According to optPBE-vdW, brookite titanium(IV) oxide (space group Pbca, No. 61) has an electron effective mass of 1.37 electron masses. As measured, TiO2 (anatase, I41/amd) has an electron mass of 1 m_e (smallest effective mass, slightly oxygen-deficient).
According to PBEsol+D3(BJ), Ge3Cl8 (space group F-43c, No. 219) (pressurized to 4 GPa) has an electron effective mass of 1.40 electron masses.